Calculated properties

LDA gives monoclinic Hf2 S2 Se4 Zr1 (C2) (remark: doubtful: it includes the strain energy of another functional's geometry) a heat of formation of -1.44 eV/atom. r²SCAN predicts that trigonal copper silver aluminum oxide (CuAgAl$_{2}$O$_{4}$) (P-3m1) (2 + 2 superlattice) has a heat of formation of -2.28 eV/atom.